{"formula": "Sc2CdO4", "sg": "R3m", "xc": "DFT-LDA", "average electron effective mass [mₑ]": 0.46}
{"formula": "CaAg3Zn2", "sg": "P6/mmm", "xc": "r2SCAN meta-GGA", "calculated energy gap [eV]": 0.00}
{"formula": "Y2AsN", "sg": "P4/mmm", "case": "at 10 GPa", "xc": "HSE12", "calculated energy gap [eV]": 0.00}
{"formula": "Sn2Ge2SSe3", "sg": "R3m", "xc": "r2SCAN meta-GGA", "lowest zone-center optical phonon frequency (negative if imaginary) [cm-1]": 38.39}
{"formula": "Ba2MgCd3Ge4", "sg": "C222", "case": "-0.5% isotropic strain within the (001) plane", "xc": "r2SCAN meta-GGA", "average volume per atom [Å3/atom]": 24.8}
{"formula": "BaSn2Te3", "sg": "P-3m1", "xc": "MS-B86bl", "calculated energy gap [eV]": 0.79}
{"formula": "ordered Sn0.4Si0.2Ge0.4", "sg": "Cm", "xc": "PET-OMat-S (machine-learned potential)", "Hill shear modulus [GPa]": 31.44, "E_VRH [GPa]": 77.59, "Voigt-Reuss-Hill Poisson ratio ν_VRH": 0.234, "empirically estimated Vickers hardness [GPa]": 4.747, "polycrystalline P-wave velocity [km/s]": 4.291, "transverse elastic wave velocity in the polycrystal [km/s]": 2.529}
{"formula": "Li6PO5I", "sg": "F-43m", "xc": "GGA-PBEsol", "lowest zone-center optical phonon frequency (negative if imaginary) [cm-1]": 120.9, "average ε∞": 3.169, "isotropically averaged refractive index n(λ → ∞)": 1.780, "birefringence (ne − no)": 0.000}
{"formula": "Li2NaAuO", "sg": "P4/mmm", "xc": "vdW-DF3-opt2", "average volume per atom [Å3/atom]": 14.5}
{"formula": "GeC2N2S2", "sg": "P-1", "xc": "HSE06 hybrid DFT", "calculated energy gap [eV]": 2.89}
{"formula": "Sc3Al2AgSe8", "sg": "R3m", "xc": "r2SCAN meta-GGA", "average volume per atom [Å3/atom]": 23.9}
{"formula": "Na2NiZnO4", "sg": "P2/m", "xc": "HSE06 hybrid DFT", "remark": "doubtful", "calculated min. direct gap [eV]": 1.382}